First-principles data

With r2SCAN meta-GGA, we obtain for NiAlO3 (nickel aluminum oxide) (R-3) a lowest optical phonon frequency at Γ (imaginary shown as negative) of -175.7 cm^-1.

Calculations on ZnSc4C2S (P-6m2) with DFT (PBEsol) yield a lowest optical phonon frequency at Γ (imaginary shown as negative) of 74.22 cm^-1.

With r2SCAN meta-GGA, we obtain for Zn5Hg3S8 (zinc mercury sulfide) (P3m1) a lowest optical phonon frequency at Γ (imaginary shown as negative) of 16.34 cm^-1.

With HSE06 hybrid DFT, we obtain for MgZr3N (magnesium zirconium nitride) (Pmmm) (-3.6% biaxial strain in the (100) plane, other dimensions held) a lowest optical phonon frequency at Γ (imaginary shown as negative) of 158.8 cm^-1.